Crystal; Symmetry; System; Method; Remark; Result
bare W(110); -; band of the symmetric W-O stretch of O bonded to three W (one mode per cell) at the reacting site after the step MoO2Cl2 → MoOCl2* + O*, 1.1 nm² cell; r2SCAN+rVV10; the product may have lower forms; "mean bond distance of the stretching bonds 2.036 Å; Cartesian harmonic force constant k coupling the two atoms along their bond 9.6 eV/Å²"
amorphous mixed oxide of indium, gallium and zinc in the atomic proportions 1:4:1; -; In atom (bonded to 5 O at 2.03 to 2.36 Å), defect-free quenched configuration #3; HSE06 on r2SCAN geometries; "such values missed their lab check, which had only other elements; a learned potential made the glass"; C_Q (e²qQ/h) of ¹¹⁵In 98 MHz
the gas-phase ligand exchange Al(C2H5)(CH3)Cl + Zn(C2H5)2 → Al(C2H5)2Cl + Zn(C2H5)(CH3); -; -; ωB97M-V//ωB97X-D3(BJ); "not checked against measurements; the saddle lies below the separated products"; enthalpy of activation at 298 K (singlet pathway, from separated reactants) -55.7 kJ/mol
BeTe (beryllium telluride); F-43m, No. 216; pure shear stress on the (111) plane in the [11-2] direction; r²SCAN; -; "change in volume when sheared to 42% strain -2.2 %; change in volume when sheared to 45.5% strain -2.2 %"
HF-covered hydroxylated anatase TiO2(001) (terminal OH density 4.7 nm⁻², HF coverage 4.7 nm⁻²); -; removal of one surface atom as TiF4(g), simulation cell with a 1.28 nm² cross-section parallel to the surface; rev-vdW-DF2//r2SCAN+rVV10; "not checked against measurements; a rebuilt layer, which a real surface needn't reach; an upper bound"; ΔE_rem (minimum over sites found, any ligands supplied by the surface) 3.43 eV
gaseous HfCp2Br; -; name: bromobis(cyclopentadienyl)hafnium; G0W0@ωB97X-D3(BJ)//ωB97X-D3(BJ); not checked against measurements; "BE of occupied level 13 (levels counted from the highest, degeneracies grouped) 17.7 eV; BE of occupied level 14 (levels counted from the highest, degeneracies grouped) 18.2 eV; BE of occupied level 15 (levels counted from the highest, degeneracies grouped) 22.3 eV; BE of occupied level 16 (levels counted from the highest, degeneracies grouped) 22.7 eV; BE of occupied level 17 (levels counted from the highest, degeneracies grouped) 27.1 eV; BE of occupied level 18 (levels counted from the highest, degeneracies grouped) 38.7 eV"
rutile GeO2; P42/mnm; As on Ge's site next to As on Ge's site, charge +1, spin 1/2, about C2v symmetry, nucleus: Ge with 6 O at 1.86 to 1.91 Å, 3.44 Å from the atom with the most spin, mean of 2 alike; HSE; this charge is never the stable one; "⁷³Ge quadrupolar coupling constant 18.0 MHz; quadrupole asymmetry parameter 0.58; ∫(ρ↑ − ρ↓) dV over the atom's Voronoi cell 0.006 electrons; net s-electron spin within the atom's projector augmented-wave sphere 0.005 electrons; local p-channel spin population (PAW-sphere projection) 0.002 electrons; Nd↑ − Nd↓ in the atom's PAW sphere 0.001 electrons"
GaAs (gallium monoarsenide); -; As-on-Ga antisite adjacent to a Be-for-Ga substitution (AsGa–BeGa), charge +1, Cs symmetry, local vibrational mode: the 2nd highest of 3; RPBE at r2SCAN's lattice; -; harmonic frequency calculated in the 64-atom host supercell with one k-point 512 cm⁻¹
BP (space group F-43m) doped with 6.7×10²⁰ cm⁻³ Si occupying 1.56% of the P sublattice; -; neutral dopants arranged periodically, fixed undoped r2SCAN cell, without spin-orbit interaction; TASK on r2SCAN geometries; not checked against measurements; free-hole-to-acceptor ratio p/NA 1
α-PbO2-type (TiO2)_16 cell with Er occupying 1 and Ta occupying 1 of the Ti positions; -; space group P1, fully optimized lattice, most stable atomic arrangement found; r2SCAN+rVV10; "not checked against measurements; the α-PbO2-type cell's phonons weren't tested"; "shortest lattice parameter 4.593 Å; intermediate unit-cell length 4.930 Å; longest lattice parameter 5.525 Å; formula-unit volume 31.28 Å3; maximum displacement from an ideal lattice site 0.32 Å"
MoSi2(110) surface step SiI2OH(a) → SiIOH(a) + I(a) (tetragonal phase, Mo/Si-terminated); -; -; harmonic transition-state theory on optB88-vdW//rev-vdW-DF2; the same calculation in rev-vdW-DF2 missed its lab check on barriers; "lg(k_fwd/s⁻¹) at 200 °C 11.7; lg(k_fwd/s⁻¹) at 300 °C 11.8; lg(k_fwd/s⁻¹) at 400 °C 11.9; base-10 logarithm of the per-site reverse rate constant in s⁻¹ at 300 °C and unit coverages 12.6"
wurtzite AlN; P63mc; Ge on Al's site next to Li on Al's site, charge 0, spin 1/2, about Cs symmetry, nucleus: N with 3 Al at 1.89 Å and 1 Li at 2.33 Å, with the most spin; r2SCAN on HSE06 geometries; -; "¹⁴N nuclear quadrupole coupling constant 4.99 MHz; ∫(ρ↑ − ρ↓) dV over the atom's Voronoi cell 0.686 electrons"
a-InZnO (In:Zn = 1:1); -; "O atom (bonded to 2 In and 1 Zn; 3.37 Å from the defect) at an O vacancy with one H 4.6 Å away (charge -1; as H on metal; the missing O was bonded to 3 In and 1 Zn; the metals nearest to the vacant site are In at 1.7 Å, In at 2.3 Å, In at 2.5 Å, In at 2.5 Å and Zn at 3.5 Å)"; LAK on r2SCAN geometries; "such values missed their lab check; a learned potential made the glass; it may ionize in a larger cell; metals trap two of the electrons, and in HSE06 such forms are almost never as stable as charge +1"; ¹⁷O quadrupole coupling C_Q (eQV_zz/h) 3.71 MHz
a-InZnO (In:Zn = 2:1); -; "O atom (bonded to 3 In and 1 Zn; 2.93 Å from the defect) at interstitial H (charge -1; as H on metal; nearest metals Zn at 1.9 Å, In at 2.0 Å, Zn at 2.1 Å, Zn at 2.8 Å and In at 3.3 Å)"; HSE06 on r2SCAN geometries; "such values missed their lab check; a learned potential made the glass; usually not the lowest form at this charge"; ¹⁷O quadrupole coupling C_Q (eQV_zz/h) -2.27 MHz
gaseous Ta(NMe2)2; -; name: bis(dimethylamido)tantalum; G0W0@ωB97X-D3(BJ)//ωB97X-D3(BJ); not checked against measurements; "BE of occupied level 13 (levels counted from the highest, degeneracies grouped) 16.2 eV; BE of occupied level 14 (levels counted from the highest, degeneracies grouped) 20.0 eV; BE of occupied level 15 (levels counted from the highest, degeneracies grouped) 23.0 eV; BE of occupied level 16 (levels counted from the highest, degeneracies grouped) 27.3 eV"
reaction Ru(PhEt)(chd)(g) + 16 H2O(g) → Ru(s) + C6H6(g) + 8 CO2(g) + 22 H2(g); -; PhEt: ethylbenzene, chd: 1,3-cyclohexadiene; CCSD(T) with measured sublimation enthalpies; -; 298 K reaction enthalpy 6.89 eV
transition state of the gas-phase insertion SiH(N(CH3)2)3 + SiF2 → CH3N(CH3)Si(N(CH3)2)(SiHF2)N(CH3)CH3; -; via the spin-singlet route; ωB97X-D3(BJ); -; "bond-breaking Si···H distance 1.77 Å; MBO(Si–H) for the breaking bond 0.39; silicon–silicon separation in the developing bond 2.46 Å; Mayer bond order of the forming Si-Si bond 0.70; forming Si–H bond length 1.69 Å; Mayer's bond order for the nascent silicon-hydrogen bond 0.51"
lutetium-doped Hf0.5Zr0.5O2 in the polar Pca2_1 phase, Lu on 6.25% of cation sites with compensating V_O on 1.56% of O sites; -; polar-phase (111) in-plane lattice, ε∥ = 0%, this phase in its lowest-energy epitaxial orientation, single quasirandom Hf15Zr15Lu2O63 supercell; r2SCAN+rVV10; not checked against measurements; "smallest pseudocubic lattice constant 5.052 Å; intermediate pseudocubic lattice constant 5.093 Å; pseudocubic long-axis length 5.250 Å"
bixbyite yttrium sesquioxide; -; H interstitial adjacent to the H interstitial (H_i–H_i), charge -1, spin 1/2, about C3 symmetry, nucleus: O with 4 Y at 2.25 to 2.31 Å and 1 H at 2.53 Å, 2.53 Å from the atom with the most spin, mean of 3 alike; DD-PBE0 on HSE06 geometries; this charge is never the stable one; "a_iso(¹⁷O) -12.4 MHz; anisotropic ¹⁷O hyperfine coupling constant b (A∥ = a + 2b) -7.59 MHz; electric quadrupole interaction constant eQV_zz/h of O-17 -0.92 MHz; ∫(ρ↑ − ρ↓) dV over the atom's Voronoi cell 0.042 electrons"
interstitial H in amorphous InGaZnO4; -; 168-atom sample no. 2; HISS + transition-state theory with r2SCAN prefactors; "a learned potential made the glass; the activation energy is too high, to judge by measurements"; log10 of the defect diffusivity in cm²/s, charge +1, 100 °C -16.8
amorphous mixed oxide of indium, gallium and zinc in the atomic proportions 2:1:1; -; "In atom (neighbours O at 2.09, 2.12, 2.17 and 2.25 Å; H at 1.79 Å; nearest metal Ga at 2.90 Å; 1.79 Å from the defect) at an O vacancy holding one H (charge -1; as H on metal; the missing O was bonded to 1 In, 2 Ga and 1 Zn; nearest metals Ga at 1.6 Å, Ga at 1.6 Å, Zn at 2.1 Å, In at 2.1 Å and In at 3.7 Å)"; LAK on r2SCAN geometries; "such values missed their lab check, which had only other elements; a learned potential made the glass; it may ionize in a larger cell; metals trap two of the electrons, and in HSE06 such forms are almost never as stable as charge +1"; "C_Q (e²qQ/h) of ¹¹⁵In -243 MHz; η (EFG) 0.86"
TiSi2 (titanium disilicide); Fddd, No. 70; diffusion of interstitial Ir, cell setting with a < b < c; optB86b-vdW on r2SCAN geometries; not checked against measurements; "barrier to long-range 3D migration 1.14 eV; highest saddle-point energy along the Ir diffusion path relative to bulk Ir 2.84 eV"
H3O⁺-mediated Al–N bond hydrolysis in AlCl2(H2O)–NHAl(OH)2(H2O) (AlN cluster model) in aqueous solution; -; hydrolytic pathway, 1 M etchant, 3 added explicit waters; ωB97M-V/SMD//B3LYP-D4; "this method missed its lab check; the metal has fewer neighbors than in many solids, so may react far more easily than its film; the metal may hold too few waters; ωB97M-V's barriers on metals are below measured ones; forms with a further bridge, which can be much lower, were left out"; "largest free energy barrier at 25 °C measured from the reactants or any preceding minimum 40.4 kJ/mol; common logarithm of the transition-state theory (TST) rate per bond per second in 1 molar etchant at 25 °C 5.7"
isolated Au atom adsorbed at the B-type ledge of Rh(111) (triangular microfacet geometry); -; -; GGA-PBEsol; -; "first-neighbor distance to Rh at the foot of the step 2.68 Å; AIM atomic charge at the step's foot -0.21 e; magnitude of the Hirshfeld-partitioned spin moment at the step foot 0.00 μ_B"
monoclinic zirconium(IV) oxide; -; Ge-for-Zr substitution adjacent to the O self-interstitial (Ge_Zr–O_i), charge +1, C1 symmetry, atom: the defect's O, with 1 O and 2 Zr as neighbours; r²SCAN; -; "on-site force constant along the stiffest axis (all other atoms fixed) 38.1 eV/Å²; on-site force constant along the intermediate principal axis (all other atoms fixed) 10.8 eV/Å²; on-site IFC (softest axis, other atoms fixed) 3.55 eV/Å²"
a-InZnO (In:Zn = 1:5); -; "Zn atom (bonded to 4 O; 3.69 Å from the defect) (the higher in coupling of 2 such) at an O vacancy holding one H (charge -1; as H on metal; the missing O was bonded to 2 In and 2 Zn; nearest metals Zn at 1.8 Å, Zn at 2.0 Å, In at 2.3 Å, In at 2.7 Å and Zn at 3.4 Å)"; LAK on r2SCAN geometries; "such values missed their lab check; a learned potential made the glass; it may ionize in a larger cell; metals trap two of the electrons, and in HSE06 such forms are almost never as stable as charge +1"; ⁶⁷Zn quadrupole coupling C_Q (eQV_zz/h) 25.0 MHz
normal As-As bond close to the interface between Al2O3 and the As-terminated In0.5Ga0.5As(001) surface; -; 1.2 Å into the In0.5Ga0.5As from interface 2, the lower As-terminated (001) face of In0.5Ga0.5As against Al2O3, total charge 0, reaction: among the atoms of As-As + HF, a step that breaks As-H, As-As and Al-F and forms As-As, As-H, Al-O, Al-F, O-Al and Al-F; HISS; "one path at one site in one model; a more direct path may be much lower; not checked against measurements"; "forward barrier height 1.24 eV; Ea,rev 2.21 eV"
amorphous mixed oxide of indium, gallium and zinc in the atomic proportions 5:1:6; -; "O atom (neighbours Ga at 1.86 Å (which has 3 O), Zn at 1.96 Å (4 O), Zn at 2.02 Å (5 O), Zn at 2.03 Å (5 O); 2.9 Å from the defect) at an O vacancy (charge 0; the missing O was bonded to 1 In, 1 Ga and 2 Zn; nearest metals Ga at 1.4 Å, Zn at 1.6 Å, Zn at 1.7 Å, In at 2.7 Å and Zn at 3.3 Å)"; HSE06 ΔSCF on r2SCAN geometries; "not checked against measurements; a learned potential made the glass"; O 1s XPS binding energy shift vs. the mean over O atoms in the defect-free film 0.61 eV
a-GaZnO (Ga:Zn = 5:1); -; "O atom (bonded to 3 Ga; 3.43 Å from the defect) at interstitial H (charge -1; as a hydroxyl; nearest metals Ga at 2.4 Å, Zn at 2.5 Å, Zn at 2.5 Å, Ga at 2.6 Å and Ga at 2.7 Å)"; HSE06 on r2SCAN geometries; "such values missed their lab check; a learned potential made the glass; metals trap two of the electrons; includes a lasting rearrangement of the glass"; ¹⁷O quadrupole coupling C_Q (eQV_zz/h) 4.99 MHz
Ta(110) (clean surface); -; ordered monolayer of the phosphonic acid C6H7O3P (R-PO(OH)2 → RPO3* + H2, R = phenyl), coverage 5.21 molecules nm⁻², 2 per surface cell; rev-vdW-DF2; this kind of calculation missed its lab check; monolayer thickness (top atom of the uncoated surface to top atom of the molecules, excluding H) 7.0 Å
θ-aluminum(III) oxide; C2/m, No. 12; Ga-for-Al substitution adjacent to the O vacancy (GaAl–VO), charge -1, spin 1/2, on the Al site with 4 O at a mean 1.77 Å and the O site with 3 Al at a mean 1.79 Å, about C1 symmetry, nucleus: Ga with 3 O at 1.91 to 1.99 Å and 1 Al at 2.42 Å, part of the defect, 3.11 Å from the atom with the most spin; DD-PBE0 on HSE06 geometries; the isotropic part lacks core polarization; "isotropic hf interaction constant a of ⁶⁹Ga 1937 MHz; ⁶⁹Ga anisotropic hyperfine parameter b (A∥ = a + 2b) 43.2 MHz"
Au (gold); Fm-3m, No. 225; Be substituting for Au at an intrinsic stacking fault (ISF) on (111), relative to the bulk site; PBEsol on rescaled r2SCAN geometries (VASP); "not checked against measurements; a lower structure may be missing"; "E_site at d = 1.2 Å from the fault center (hexagonal layer) 0.023 eV; site energy at 3.6 Å from the fault center (cubic stacking) -0.013 eV"